formula & symmetry & system & method & remark & result & observed \\
\hline
Ni3Sn2S2 & R-3m & - & PBE & doubtful: differences from other cells or methods may come from unequal k-meshes, smearings or other settings & highest zone-centre vibration of the computed cell 377.3 cm⁻¹ & - \\
In2Ga2SbP3 & Fmm2 & - & PET-MAD-S 1.6 (machine-learned potential) & - & shear modulus (Hill average) 34.87 GPa; Young's modulus (Hill average) 88.29 GPa; highest zone-centre vibration of the computed cell 339.8 cm⁻¹; energy of mixing from InGaSb2 and InGaP2 in the P-4m2 structure 40.59 meV/atom; Poisson's ratio (Hill average) 0.266; Vickers hardness (empirical estimate) 5.266 GPa & - \\
nickel & - & (110) surface slab, about 9 Å thick, with Pd for the outermost Ni & PBEsol & - & magnetic moment 0.59 μB/atom & - \\
ThRhAl & P-62m & - & PBEsol & - & bulk modulus 128 GPa & - \\
LaLuB12 & Fm-3m & - & PET-OMAD-S (machine-learned potential) & doubtful: the cell and its end members may not have kept one structure & energy of mixing from LuB6 and LaB6 in the Pm-3m structure 1.443 meV/atom & - \\
BaSn5 & - & (11-20) surface slab, about 8 Å thick, with Pb for the outermost Sn & PBEsol & - & mean distance to the nearest neighbour 3.190 Å; height between the outermost atoms 5.573 Å; distance from a replaced site to the nearest atom of the rest of the film 3.150 Å & - \\
TaW2Si6 & C2/m & Sc substituting for Ta, 1 in 5 & r2SCAN & - & substitution energy 0.83 eV & - \\
B1 indium nitride & - & - & PBE0 & - & calculated band gap 1.42 eV & InN (wurtzite, P63mc): band gap = 0.7 eV (298 K, approximate) \\
LaScBr4Cl2 & Pm & - & PBEsol & - & formation energy -2.05 eV/atom & - \\
Al3Ga5Te2Se2S4 & - & nanosheet & MACE-MPA-0 (machine-learned potential) & - & energy of mixing from Al4TeSeS2 and Ga4TeSeS2 as such sheets -10.21 meV/atom & - \\
(11-20) CsCrS2 surface & R-3m & 7.3 Å film & SCAN & - & ionization potential 3.25 eV & - \\
(100) MgNiF4 surface & Cmmm & 9.9 Å film & PBE & - & magnetic moment 0.33 μB/atom & - \\